Compound, Space group, Case, Functional, Remark, Work function [eV]
chromium palladium phosphide (CrPdP), -, "(10-10)-oriented slab, about 11 Å thick, with W for the outermost Cr", v2-sregTM, -, 4.6
MgSc2Co, P4/mmm, "(110) surface, 4.4 Å film", HSE06, doubtful, 3.3